Calculated properties

At the LAK on r²SCAN geometries level, an O atom (bonded to 2 In and 2 Zn; to 1 In and 2 Zn without the defect; 2.60 Å from the defect) at an O vacancy holding two H (charge 0; as two H on metals; the missing O was bonded to 2 In and 2 Zn; nearest metals In at 2.1 Å, Zn at 2.2 Å, Zn at 2.4 Å, In at 2.8 Å and Zn at 3.0 Å) in amorphous In-Zn oxide (In:Zn = 1:2) (remark: such values missed their lab check; a learned potential made the glass; includes a lasting rearrangement of the glass) shows a quadrupole coupling C_Q of ¹⁷O of 2.56 MHz.
At the optB88-vdW//rev-vdW-DF2 level, atomic hydrogen on Rh(111) at a preadsorbed hfac coverage of 1.9 nm⁻² (1.57 nm² cell, hfac: hexafluoroacetylacetonate) (remark: the same calculation in rev-vdW-DF2 missed its lab check on clean surfaces; the clean surface's cell may differ in width) shows a change in adsorption energy from the clean surface (positive if weaker) of 0.07 eV.